Formula; System; Method; Remark; Result
freestanding ZrO2 membrane with (100) faces and 6 cation layers, derived from the antipolar orthorhombic Pbca polymorph; Miller indices referred to a 10.1 × 5.3 × 5.1 Å cell, NH substituted for O, 2 per 27 Å² surface cell on each side; r2SCAN on r2SCAN+rVV10 geometries; "not checked against measurements; sensitive to the arrangement of H"; magnitude of the difference between its faces' vacuum levels 0.00 eV
m-Hf0.5Zr0.5O2 (001) slab in vacuum (P21/c, 6 cation layers); alternating Hf and Zr planes, 2 HF adsorbed per 27 Å² cell on each surface; HSE06 on r2SCAN+rVV10 geometries; "not checked against measurements; sensitive to the arrangement of H"; "magnitude of the difference between its faces' vacuum levels 1.30 eV; change in ionisation energy from the bare film (from the bulk band edge, mean of both faces) -0.23 eV"
isolated TiO2(112) slab of 6 cation layers cleaved from bulk anatase (I41/amd); adsorbate density 1 HF/29 Å² on each face; r2SCAN on r2SCAN+rVV10 geometries; "not checked against measurements; sensitive to the arrangement of H"; magnitude of the difference between its faces' vacuum levels 0.01 eV
t-HfO2 (001) slab in vacuum (P42/nmc, 6 cation layers); 1 adsorbed NH3 per face per 25 Å² surface unit cell, indices based on a 3.6 × 3.6 × 5.2 Å unit cell; PBEsol on r2SCAN+rVV10 geometries; "not checked against measurements; the film left that phase as it relaxed, and what it became depends on the search; sensitive to the arrangement of H"; magnitude of the difference between its faces' vacuum levels 0.01 eV